Within r²SCAN, the (001) Ba<sub>2</sub>O<sub>5</sub>Sc<sub>2</sub> surface [P4/mmm] is found to have a surface energy of 0.82 J/m2.

Tl4In2Cr3HfTi2Se16 [C2] was studied in r²SCAN, where its formation energy equals -0.89 eV/atom.

Ni<sub>2</sub>Pt<sub>4</sub>ScTi [I4/mmm] was studied in r²SCAN, where its largest atomic moment equals 0.30 μB, its magnetisation equals 0.05 T, its size of the spin polarisation at Fermi level equals 71 % and its lead of parallel spins over the best other order equals 8 meV per magnetic atom.

the (130) Ag<sub>8</sub>Li<sub>2</sub>Mg<sub>5</sub>Pb<sub>5</sub>S<sub>20</sub> surface [I-4] was studied in r²SCAN (remark: perhaps lowered by a distortion), where its surface energy equals 0.46 J/m2.

Within r²SCAN+U, Al<sub>3</sub>FeO<sub>8</sub>Zn<sub>2</sub> [R-3m] is found to have a net magnetic moment of 0.00 μB/atom.

Within r²SCAN, the (213) surface of ThSiS4 [I41/acd] is found to have a surface energy of 0.42 J/m2.

Within r²SCAN, Hf<sub>2</sub>N<sub>3</sub>Sr [C2/m] is found to have a shear modulus of 137 GPa and a Young's modulus of 332 GPa.

Within r²SCAN, tetragonal spinel copper manganite is found to have a net magnetic moment of 0.00 μB/atom.

Mg<sub>2</sub>N<sub>3</sub>Ta [Fddd] was studied in r²SCAN, where its electronic permittivity by r2SCAN equals 7.35.

Within r²SCAN, C<sub>2</sub>Hf<sub>7</sub>KN<sub>8</sub>Ta [Pm] is found to have a volume of 13.8 Å³/atom.

Within r²SCAN, Ca<sub>2</sub>FMgO<sub>5</sub>Ta [Pc] is found to have a density of 5.32 g/cm³, an energy above competing phases of 30 meV/atom and a cohesive energy of 6.25 eV/atom.

Within r²SCAN, LaCo2Al9 [P6/mmm] is found to have a bulk modulus of 100 GPa.